Compound & Space group & System & Method & Remark & ΔE relative to the FM-initialized calculation [meV per Fe atom] \\
\hline
FeYAsS & P4/nmm, tetragonal & spins antiparallel between neighbouring (001) planes & SCAN & doubtful: it includes the strain energy of another functional's geometry & -5.33 \\
bismuth iron oxide (BiFeO3) & R3c, rhombohedral & spin polarization neglected & r²SCAN & doubtful: it includes the strain energy of another functional's geometry & 949.4 \\
antiperovskite Fe3GaN & - & spin polarization neglected & GGA-PBEsol & doubtful: it includes the strain energy of another functional's geometry & -30.23 \\
FeGeSi & Ima2, orthorhombic & spins antiparallel between neighbouring (110) planes & GGA-PBE & doubtful: it includes the strain energy of another functional's geometry & 120.2 \\